Simulation summary

Task: estimate the r2SCAN meta-GGA result for Ga substituting for Si in Ge6SiC (P3m1) (1 in 4) (remark: doubtful: it includes the strain energy of another functional's geometry).
Answer: substitution energy 0.25 eV

Task: estimate the SevenNet-l3i5 (machine-learned potential) result for an indium dopant on an aluminum site in Ti3Al (trititanium aluminide) (P6_3/mmc) (sublattice concentration 1/6).
Answer: substitution energy 0.54 eV

Task: estimate the SevenNet-l3i5 (machine-learned potential) result for an oxygen dopant on a nitrogen site (next to 3 La and 3 Y) in LaN3Y2 (P-3m1) (sublattice concentration 1/12).
Answer: substitution energy -3.47 eV

Task: estimate the DFT (PBEsol) result for a gallium dopant on a germanium site (site 2 of 4) in GeSi3 (R3m) (sublattice concentration 1/12) (remark: doubtful).
Answer: substitution energy 0.57 eV

Task: estimate the r²SCAN+D3(BJ) result for Bi substituting for Se (site 3 of 4) in TaNbW2Se8 (Pmm2) (1 in 16).
Answer: substitution energy 2.07 eV

Q: What does PBE+D3 give for Bi substituting for Si (next to 4 C) in Si3C2Ge (I-4m2) (1 in 15)?
A: The substitution energy is 3.81 eV.

Task: estimate the PW91 result for a molybdenum dopant on a niobium site in NbS3SeW (P3m1) (sublattice concentration 1/4) (remark: doubtful: it includes the strain energy of another functional's geometry).
Answer: substitution energy 0.45 eV

Q: What does PET-OMat-S (machine-learned potential) give for a mercury dopant on a boron site in calcite-type indium orthoborate (sublattice concentration 1/8)?
A: The substitution energy is 9.15 eV.

Q: What does SevenNet-l3i5 (machine-learned potential) give for a cadmium dopant on an indium site (site 1 of 4) in AsIn4P3 (P1) (sublattice concentration 1/16)?
A: The substitution energy is 0.21 eV.

Q: What does DFT (PBE) give for a zinc dopant on a silver site in AgLaPbSb (P4/nmm) (sublattice concentration 1/8)?
A: The substitution energy is -0.14 eV.

Task: estimate the PET-OMAD-S (machine-learned potential) result for Sn substituting for Ti in Ti2ZrN3 (I4/mmm) (1 in 10).
Answer: substitution energy 6.05 eV

Task: estimate the DFT-LDA result for a titanium dopant on a molybdenum site (site 1 of 2) in delta3-molybdenum mononitride (sublattice concentration 1/16).
Answer: substitution energy -2.42 eV

Task: estimate the PET-OMAD-S+D3(BJ) (machine-learned potential) result for a sulfur dopant on an arsenic site (site 2 of 2) in As2Ga5In2P5 (Cm) (sublattice concentration 1/6).
Answer: substitution energy -0.65 eV

Task: estimate the r2SCAN meta-GGA result for a gallium dopant on a cadmium site in CdNa2Pb (F-43m) (sublattice concentration 1/8).
Answer: substitution energy 0.58 eV

Task: estimate the vdW-DF-C09 result for an indium dopant on a zinc site in Be4PdZn (F-43m) (sublattice concentration 1/4) (remark: doubtful: it includes the strain energy of another functional's geometry).
Answer: substitution energy 1.21 eV

Q: What does MACE-MPA-0 (machine-learned potential) give for a europium dopant on a barium site in BaSr (Pm-3m) (sublattice concentration 1/16)?
A: The substitution energy is 0.08 eV.